DFT results

IrSi (space group Pnma), Be migration by the vacancy mechanism, on Si's site, paired with a vacancy of Si, axes b < a < c | RPBE on r2SCAN geometries (remark: the same calculation in r2SCAN missed its lab check) | Q at fixed vacancy concentration 0.63 eV
NbC (space group Fm-3m), Rh migration by the vacancy mechanism, on C's site, paired with a vacancy of C | optB86b-vdW on r2SCAN geometries (remark: the same calculation in r2SCAN missed its lab check) | Q at fixed vacancy concentration 2.73 eV
cubic ScAl (space group Pm-3m, cubic), vacancy-assisted platinum migration, substitutional on the Sc site, paired with V_Sc | PBEsol on r2SCAN geometries (remark: the same calculation in r2SCAN missed its lab check; the whole cell distorts, so it may depend on the cell's size; may not be converged with the cell's size; an upper bound) | Q at fixed vacancy concentration 1.00 eV
orthorhombic TiSi2 (space group Cmcm, orthorhombic), vacancy-assisted gallium migration, on the Si site, paired with a V_Si, axes a < c < b | PBEsol on r2SCAN geometries (remark: the same calculation in r2SCAN missed its lab check) | Q at fixed vacancy concentration 0.71 eV
cubic IrAl (space group Pm-3m, cubic), vacancy-assisted zinc migration, substitutional on the Ir site, paired with V_Ir | r2SCAN meta-GGA (remark: this method missed its lab check; the ideal crystal is unstable in this method; an upper bound) | Q at fixed vacancy concentration 4.91 eV
cubic CoSi2 (space group Fm-3m, cubic), vacancy-assisted rhodium migration, starting from Rh_Si + V_Si, lowest-energy pair with Rh moved to the Co site | r2SCAN meta-GGA (remark: this method missed its lab check; an upper bound; a lower path may be missing) | Q at fixed vacancy concentration 1.17 eV
hexagonal NbN (space group P-6m2, hexagonal), vacancy-assisted iridium migration, substitutional on the N site, paired with V_N | PBEsol on r2SCAN geometries (remark: the same calculation in r2SCAN missed its lab check) | Q at fixed vacancy concentration 2.11 eV
orthorhombic TiSi (space group Pnma, orthorhombic), vacancy-assisted iridium migration, on the Si site, paired with a V_Si, axes b < c < a | r2SCAN meta-GGA (remark: this method missed its lab check; an upper bound) | Q at fixed vacancy concentration 2.56 eV